Simulation summary

compound	space group	case	theory	bulk elastic modulus [GPa]
tetragonal titanium tantalum vanadium carbide TiTaV₂C₄	I4/mmm	-	r2SCAN	306
orthorhombic gallium orthoniobate	P2₁2₁2	-	r2SCAN	191
orthorhombic gadolinium gold silicide GdAu₄Si₂	Cmmm	-	PBE	111
B12Bi	R-3m	no spin	r2SCAN+rVV10	69
cubic V-Cr compound VCr₃	Fm-3m	-	r2SCAN	115
orthorhombic sodium copper arsenide Na₂CuAs	Cmcm	-	r2SCAN	34
Cs2Ni3S4	P63/mmc	-	r2SCAN+rVV10	31
rhombohedral cobalt aluminum oxide CoAlO₃	R3c	-	r2SCAN+U	263
tetragonal Ti-Ta-Al compound TiTaAl₆	P4/mmm	-	PBE	118
hexagonal scandium cadmium carbide Sc₂CdC	P6₃/mmc	-	r2SCAN	78
monoclinic thallium nickel manganese oxide Tl₂NiMnO₆	P2₁/c	-	r2SCAN+U	179
Ba2In2O5	Ima2	-	r2SCAN	103